First-principles data

We ran r2SCAN on an In atom (bonded to 5 O at 2.10 to 2.20 Å) in amorphous-phase InGaZnO4 (defect-free, quenched sample 1) (remark: such values missed their lab check, which had only other elements; a learned potential made the glass; the sign means little, as η is near 1) and found that its ¹¹⁵In NQCC (C_Q) is -156 MHz and its asymmetry ηQ of the quadrupole coupling tensor is 0.91.

When an In atom (with a share of the trapped electrons; neighbours O at 2.11, 2.20, 2.23, 2.37 and 2.41 Å; nearest metal Ga at 2.87 Å; 1.83 Å from the defect) at an O vacancy (charge 0; the missing O was bonded to 1 In, 1 Ga and 1 Zn; nearest metals Ga at 1.4 Å, In at 1.8 Å, Zn at 2.0 Å, In at 3.6 Å and In at 3.8 Å) in amorphous In-Ga-Zn oxide (In:Ga:Zn = 2:1:1) is calculated with r2SCAN (remark: such values missed their lab check, which had only other elements; a learned potential made the glass; the sign means little, as η is near 1), the ¹¹⁵In NQCC (C_Q) is -143 MHz and the asymmetry ηQ of the quadrupole coupling tensor is 0.94.

When an In atom (bonded to 6 O at 2.04 to 2.30 Å) in amorphous 5:1:3 indium-gallium-zinc oxide (defect-free, quenched sample 2) is calculated with HSE06 on r2SCAN geometries (remark: such values missed their lab check, which had only other elements; a learned potential made the glass), the ¹¹⁵In NQCC (C_Q) is -219 MHz.

When an In atom (bonded to 4 O; 3.01 Å from the defect) at an O vacancy holding one H (charge -1; as H on metal; the missing O was bonded to 3 In; nearest metals In at 1.5 Å, In at 2.2 Å, Ga at 2.5 Å, In at 2.7 Å and In at 3.5 Å) in amorphous 3:1:2 indium-gallium-zinc oxide is calculated with LAK on r2SCAN geometries (remark: such values missed their lab check, which had only other elements; a learned potential made the glass; it may ionize in a larger cell; metals trap two of the electrons, and in HSE06 such forms are almost never as stable as charge +1; includes a lasting rearrangement of the glass), the ¹¹⁵In NQCC (C_Q) is 238 MHz.

We ran HSE06 on r2SCAN geometries on an In atom (bonded to 5 O at 2.13 to 2.17 Å) in amorphous-phase In2O3 (defect-free, quenched sample 4) (remark: such values missed their lab check, which had only other elements; a learned potential made the glass) and found that its ¹¹⁵In NQCC (C_Q) is 267 MHz.

When an In atom (bonded to 6 O; 3.62 Å from the defect) at interstitial H (charge +1; as a hydroxyl; nearest metals Zn at 2.2 Å, In at 2.6 Å, In at 2.7 Å, In at 2.8 Å and In at 2.9 Å) in amorphous In-Ga-Zn oxide (In:Ga:Zn = 10:1:1) is calculated with LAK on r2SCAN geometries (remark: such values missed their lab check, which had only other elements; a learned potential made the glass), the ¹¹⁵In NQCC (C_Q) is 131 MHz.